Calculated properties

ordered Ga0.75Al0.25P in P-43m, substitutional Cl impurity at the P site (ClP), ordered alloy by DD-RSH-CAM (remark: this charge state isn't settled) -> distance from the Cl atom to its nearest neighbour, Al (charge +2) 2.41 Å, displacement of the Cl atom from the lattice site (charge +2) 0.08 Å, distance from the Cl atom to its nearest neighbour, Al (charge +1) 2.34 Å, displacement of the Cl atom from the lattice site (charge +1) 0.11 Å, distance from the Cl atom to its nearest neighbour, Al (charge 0) 2.23 Å, displacement of the Cl atom from the lattice site (charge 0) 0.96 Å